Calculated properties

the homogeneous gas reaction in which RuOF₄ and AlI₃ swap ligands to yield RuOF₃I and AlFI₂ was studied in ωB97X-D3(BJ), where its transition-state entropy at 298 K and 1 bar (relative to the separated reactants, singlet path, step 2 of 2) equals -180.3 J/(mol K) and its zero-point contribution to the transition-state enthalpy (relative to the separated reactants, singlet path, step 2 of 2) equals 1.5 kJ/mol.
Within ωB97X-D3(BJ), the vapor-phase conversion of RhH(PF₃)₃ and N₂O to RhH(O)(PF₃)₃ and N₂ via oxygen transfer is found to have a transition-state entropy at 298 K and 1 bar (relative to the separated reactants, triplet path, step 2 of 2) of -129.8 J/(mol K) and a zero-point contribution to the transition-state enthalpy (relative to the separated reactants, triplet path, step 2 of 2) of -6.6 kJ/mol.
the gas-phase reaction CoCp2 + Si(OH)3(Si(OH)3) → Co(Si(OH)3)Cp + Si(OH)3(cyclo[CHCHCHCHCH]) (second reactant: a molecular model of an oxygen vacancy, which is an Si-Si bond; surface modeled: silica) was studied in ωB97X-D3(BJ) (remark: another of the model's groups binds in the highest saddle, which may lie too low), where its transition-state entropy at 298 K and 1 bar (relative to the separated reactants, doublet path, step 1 of 2) equals -212.6 J/(mol K) and its zero-point contribution to the transition-state enthalpy (relative to the separated reactants, doublet path, step 1 of 2) equals 8.3 kJ/mol.
Within ωB97X-D3(BJ), the gas-phase ligand exchange Ir(hfac)(CO)2 + Si2H6 → IrH(CO)2 + CF3C(O)CHC(CF3)OSiH2SiH3 (hfac: hexafluoroacetylacetonate) is found to have a transition-state entropy at 298 K and 1 bar (relative to the separated reactants, singlet path, step 1 of 2) of -159.1 J/(mol K) and a zero-point contribution to the transition-state enthalpy (relative to the separated reactants, singlet path, step 1 of 2) of 1.1 kJ/mol.
the gas-phase reaction Hf(CH3O)(MeCp)2(CH3) + cyclo[OSiH2OSiH2OSiH2] → Hf(OSiH2OSiH2OSiH2CH3)(CH3O)(MeCp)2 (second reactant: a molecular model of a siloxane ring of three Si; surface modeled: silica) was studied in ωB97X-D3(BJ), where its transition-state entropy at 298 K and 1 bar (relative to the separated reactants, singlet path) equals -224.3 J/(mol K) and its zero-point contribution to the transition-state enthalpy (relative to the separated reactants, singlet path) equals 10.0 kJ/mol.
Within ωB97X-D3(BJ), the gas-phase reaction Ru(C2H5)Cp(CO)2 + Si(NH2)4 → Ru(C2H5)(NH2)(CO)2 + Si(NH2)3(cyclo[CHCHCHCHCH]) (second reactant: a molecular model of an amino group; surface modeled: silicon nitride) (remark: another of the model's groups binds in the highest saddle, which may lie too low) is found to have a transition-state entropy at 298 K and 1 bar (relative to the separated reactants, singlet path, step 1 of 2) of -219.3 J/(mol K) and a zero-point contribution to the transition-state enthalpy (relative to the separated reactants, singlet path, step 1 of 2) of 14.4 kJ/mol.
Within ωB97X-D3(BJ), the gas-phase protolysis Co(EtCp)2 + HI → Co(EtCp)I + EtCpH (EtCpH: 1-ethylcyclopentadiene) is found to have a transition-state entropy at 298 K and 1 bar (relative to the separated reactants, doublet path, step 2 of 2) of -160.1 J/(mol K) and a zero-point contribution to the transition-state enthalpy (relative to the separated reactants, doublet path, step 2 of 2) of 20.1 kJ/mol.
Within ωB97X-D3(BJ), the gas-phase ligand exchange Ta((CH3)3CN)(N(CH3)2)3 + SiH2Cl2 → Ta((CH3)3CN)(N(CH3)2)2Cl + SiH2ClN(CH3)2 is found to have a transition-state entropy at 298 K and 1 bar (relative to the separated reactants, singlet path, step 2 of 2) of -212.8 J/(mol K) and a zero-point contribution to the transition-state enthalpy (relative to the separated reactants, singlet path, step 2 of 2) of 11.6 kJ/mol.
the gas-phase protolysis Ru(CH2CHCH2)2(cod) + HCl → Ru(CH2CHCH2)(cod)Cl + CH3CHCH2 (cod: 1,5-cyclooctadiene) was studied in ωB97X-D3(BJ), where its transition-state entropy at 298 K and 1 bar (relative to the separated reactants, singlet path, step 1 of 2) equals -140.8 J/(mol K) and its zero-point contribution to the transition-state enthalpy (relative to the separated reactants, singlet path, step 1 of 2) equals 3.4 kJ/mol.
the gas-phase protolysis Pt(MeCp)(CH3)2Cl + HCl → Pt(MeCp)(CH3)Cl2 + CH4 was studied in ωB97X-D3(BJ), where its transition-state entropy at 298 K and 1 bar (relative to the separated reactants, singlet path, step 2 of 2) equals -140.2 J/(mol K) and its zero-point contribution to the transition-state enthalpy (relative to the separated reactants, singlet path, step 2 of 2) equals 8.6 kJ/mol.